Simulation summary

Formula  Symmetry  Theory  Calculated bandgap energy [eV]
GaZnAgIr  F-43m  PBEsol  0.00